DFT results

Formula; Space group; Case; Theory; Result
nickeline (NiAs); P63/mmc; +3% biaxial strain in the (10-10) plane, other dimensions held; PBEsol; lowest optical phonon frequency at Γ (imaginary shown as negative) 93.60 1/cm
Cd1 Cu4 O6 Sr1; Pmm2; -; SevenNet-0 (machine-learned potential); lowest optical phonon frequency at Γ (imaginary shown as negative) 53.35 1/cm
Pb1 Sr1 Te4 Zn2; P2/m; -; SevenNet-l3i5 (machine-learned potential); lowest optical phonon frequency at Γ (imaginary shown as negative) -86.80 1/cm
α-ThSi2-type LaSi₂; -; -; PBEsol; lowest optical phonon frequency at Γ (imaginary shown as negative) 112.5 1/cm
GeBi2Te4; I-4m2; -; PBEsol; lowest optical phonon frequency at Γ (imaginary shown as negative) -74.34 1/cm
SbBi3; Im-3m; -; MACE-MPA-0 (machine-learned potential); lowest optical phonon frequency at Γ (imaginary shown as negative) -62.97 1/cm
C4 Ge4 Si6 Sn1 Zr1; Amm2; -; PET-OMAD-S (machine-learned potential); lowest optical phonon frequency at Γ (imaginary shown as negative) -44.65 1/cm
Co1 H6 Li1 Na2; P3̄m1; -; LDA; lowest optical phonon frequency at Γ (imaginary shown as negative) 149.7 1/cm
Rh2Ni7; Fmmm; -; SevenNet-l3i5 (machine-learned potential); lowest optical phonon frequency at Γ (imaginary shown as negative) 114.1 1/cm
Pt2Ru2GeSi3; Pm; -; MACE-MPA-0 (machine-learned potential); lowest optical phonon frequency at Γ (imaginary shown as negative) 61.37 1/cm
Cr1 Na1 Te2; P3̄m1; -; PET-OMat-S (machine-learned potential); lowest optical phonon frequency at Γ (imaginary shown as negative) 103.7 1/cm
Nb1 Ni8 V1; Pmmm; -; SevenNet-l3i5 (machine-learned potential); lowest optical phonon frequency at Γ (imaginary shown as negative) 41.37 1/cm
Cd1 H3 I3 S1; P1; -; PET-MAD-S 1.6+D3(BJ) (machine-learned potential); lowest optical phonon frequency at Γ (imaginary shown as negative) 26.29 1/cm
Cu7 Pd2; P3̄1m; -; EAM (force field); lowest optical phonon frequency at Γ (imaginary shown as negative) 69.38 1/cm
Co4 Cu1; R3̄m; -; MACE-MPA-0 (machine-learned potential); lowest optical phonon frequency at Γ (imaginary shown as negative) 78.12 1/cm
LaAlC; Cmcm; -; PET-MAD-S 1.6 (machine-learned potential); lowest optical phonon frequency at Γ (imaginary shown as negative) 96.96 1/cm
Sc4SeTe2; R-3m; -; SevenNet-0 (machine-learned potential); lowest optical phonon frequency at Γ (imaginary shown as negative) 45.34 1/cm
Sc2Mn4SiGeC2; Amm2; -; PET-OMat-S (machine-learned potential); lowest optical phonon frequency at Γ (imaginary shown as negative) 138.9 1/cm
Ba3ZnO4; Amm2; -; PBEsol; "lowest optical phonon frequency at Γ (imaginary shown as negative) -88.84 1/cm; direction-averaged optical dielectric constant 4.112; directionally averaged long-wavelength refractive index 2.028"
ordered InAs₀.₂Sb₀.₈; Cmmm; -; PET-OMAD-S (machine-learned potential); lowest optical phonon frequency at Γ (imaginary shown as negative) -61.81 1/cm
Lu6 N2 O3; C2/m; -; PBEsol; lowest optical phonon frequency at Γ (imaginary shown as negative) 110.3 1/cm
Mg2 O6 Sn1 Zr1; R3; -; PBEsol; "lowest optical phonon frequency at Γ (imaginary shown as negative) 191.8 1/cm; direction-averaged optical dielectric constant 4.152; directionally averaged long-wavelength refractive index 2.038; birefringence n_∥ − n_⊥ relative to the optic axis -0.024"
Fe3 Ni5; P4/mmm; -; EAM (force field); lowest optical phonon frequency at Γ (imaginary shown as negative) 81.75 1/cm
Au1 Pd2 Pt1; P4/mmm; -; HSE06; lowest optical phonon frequency at Γ (imaginary shown as negative) 76.02 1/cm
Os1 Pb1 Sn1; Ima2; -; PET-OMat-S (machine-learned potential); lowest optical phonon frequency at Γ (imaginary shown as negative) -65.63 1/cm
Hf1 In1 Pd2; P4/mmm; +1.5% uniaxial deformation along [100], cell otherwise fixed; r²SCAN; lowest optical phonon frequency at Γ (imaginary shown as negative) 79.01 1/cm
Ge1 I4 Mn1; C2/m; -; rVV10; lowest optical phonon frequency at Γ (imaginary shown as negative) 47.89 1/cm
Ag1 Al1 Zr1; Imma; -; PET-MAD-S 1.6 (machine-learned potential); lowest optical phonon frequency at Γ (imaginary shown as negative) 85.77 1/cm
U3Si; I4/mmm; started as Fmmm; PET-OMat-S (machine-learned potential); lowest optical phonon frequency at Γ (imaginary shown as negative) 44.67 1/cm
Ti5Ru3; Im-3m; -; HSE06; lowest optical phonon frequency at Γ (imaginary shown as negative) 164.2 1/cm
WRh2; I4/mmm; -; PBEsol; lowest optical phonon frequency at Γ (imaginary shown as negative) 143.5 1/cm
CoIrAg14; Cmmm; -; PET-OMat-S (machine-learned potential); lowest optical phonon frequency at Γ (imaginary shown as negative) 61.71 1/cm